a-SiO₂ (4.1 OH/nm²), band of the umbrella of CH3 bonded to C (mixed with the wag of CH2 bonded to C and N; 2 modes per cell) at the reacting site before the step O-H* + (O)2Hf(NEtMe)2* → (O)3Hf(NEtMe)* + HNEtMe (earlier: Hf(NEtMe)4 binds at O-H and loses NEtMe as HNEtMe, then the grafted group loses NEtMe as HNEtMe to another O-H), 1.5 nm² cell; r²SCAN+rVV10 (remark: such values missed their lab check in r2SCAN+rVV10; one small patch, and a learned potential made the glass); harmonic wave number of the lowest-energy mode in the band: 1369 cm^-1; position of the band's highest-lying mode in the harmonic approximation: 1392 cm^-1